Simulation summary

CdZn3S3Se (R3m) was studied in PET-MAD-S 1.6 (machine-learned potential), where its lowest optical phonon at the zone centre (negative if imaginary) equals 39.67 cm⁻¹.

TlCuHfSe3 (#63) was studied in PBEsol, where its lowest optical phonon at the zone centre (negative if imaginary) equals 29.09 cm⁻¹, its mean lattice thermal conductivity at 300 K equals 0.945 W/(m K) and its mean lattice thermal conductivity at 300 K with a single isotope of each element equals 0.952 W/(m K).

Within r2SCAN, HgSc2Se2Te2 (#5) is found to have a lowest optical phonon at the zone centre (negative if imaginary) of 24.00 cm⁻¹.

Na4H2O2BrCl (#6) (-1% uniaxial strain along [010]) was studied in HSE06, where its lowest optical phonon at the zone centre (negative if imaginary) equals 65.65 cm⁻¹.

Within HSE06, YAu2Al (#225) is found to have a lowest optical phonon at the zone centre (negative if imaginary) of 62.19 cm⁻¹.

Ru2Pt3Ag (#123) was studied in PBEsol, where its lowest optical phonon at the zone centre (negative if imaginary) equals 64.93 cm⁻¹.

Within r2SCAN, hcp ruthenium (+2% uniaxial strain along [1-100], other dimensions held) (remark: doubtful: the k-mesh, or the interpolation on it, may be too coarse) is found to have a lowest optical phonon at the zone centre (negative if imaginary) of 190.8 cm⁻¹.

In3GaAl2Sb6 (#115) was studied in PBEsol, where its lowest optical phonon at the zone centre (negative if imaginary) equals 33.06 cm⁻¹, its mean lattice thermal conductivity at 300 K equals 10.93 W/(m K), its lattice thermal conductivity across the c axis at 300 K equals 12.23 W/(m K), its lattice thermal conductivity along the c axis at 300 K equals 8.342 W/(m K) and its mean lattice thermal conductivity at 300 K with a single isotope of each element equals 11.00 W/(m K).

Within r2SCAN, Ga2CS (#122) is found to have a lowest optical phonon at the zone centre (negative if imaginary) of 117.4 cm⁻¹, a mean electronic relative permittivity of 7.265, a long-wavelength refractive index (mean over directions) of 2.695 and a birefringence (extraordinary less ordinary index) of -0.094.

Within PET-OMat-S (machine-learned potential), PbSi4C4Sn (#156) (on the lattice of GeSi4C4Sn) is found to have a lowest optical phonon at the zone centre (negative if imaginary) of -143.8 cm⁻¹.

TaZrMoP3 (#146) was studied in PET-OMAD-S (machine-learned potential), where its lowest optical phonon at the zone centre (negative if imaginary) equals 154.0 cm⁻¹.

MgAg2GeSe4 (#121) (on the lattice of MgAg2SnSe4) was studied in r2SCAN, where its lowest optical phonon at the zone centre (negative if imaginary) equals 40.80 cm⁻¹.